HSE06 gives the (110) MnTa3 surface [#123] (d_slab = 8.8 Å) a calculated band gap Eg of 0.0 eV.
PBEsol gives NbMg5O6 [#12] a calculated band gap Eg of 0.0 eV.
PBEsol predicts that Hf4GePN2 [P-6m2] has a calculated band gap Eg of 0.0 eV.
r²SCAN gives a (100)-oriented film of Zn3Pt (thickness ≈ 8 Å, Ni substituted for the outermost Pt) a calculated band gap Eg of 0.0 eV.